AgGeInS3Te [P1] by evGW0@r2SCAN -> calculated band gap 2.5 eV
LaTaO4 (lanthanum orthotantalate) [Cmc2_1], biaxially strained by -3.6% in the (010) plane by RS-DDH+SOC -> calculated band gap 5.6 eV
AgAuGa2Se4 [P2/m] by WC -> calculated band gap 1.8 eV
CaF6Te [Fm-3m] by DD-r2SCANH -> calculated band gap 8.4 eV
Ga2O3 [R3m] by DD-r2SCANH -> calculated band gap 4.9 eV; vs measured: Ga2O3 (C2/m): band gap 4.8 eV
AuSeSrTe2Y [Cmcm] by HSE06 -> calculated band gap 1.4 eV
AgCuHgS4Sn [I-4] by PBE0-1/3 -> calculated band gap 2.2 eV
scheelite-type lanthanum orthoarsenate by HSE06@PBE -> calculated band gap 6.2 eV
CGaW2 [R3m] by HSE06 -> calculated band gap 0.0 eV
N4Nb2RuTi [P-3m1], constrained to the TiMo2RuN4 lattice by PBEsol -> calculated band gap 0.0 eV
Cl6MoNa [R-3] by r2SCAN -> calculated band gap 0.0 eV
As4Cd4CsK2Rb [C2/m] by LC-ωPBE -> calculated band gap 5.3 eV
LaAuO2 [R-3m], +1.5% biaxial strain in the (0001) plane by PBEsol -> calculated band gap 2.2 eV
HgMg2SeTe3Zn [Amm2] by DD-r2SCANH+SOC -> calculated band gap 1.5 eV
Al4Ga2NiY [P4/mmm] by HSE06 -> calculated band gap 0.0 eV
ZnAl2O4 spinel [Fd-3m], -3% biaxial strain in the (110) plane by HSE06 -> calculated band gap 6.1 eV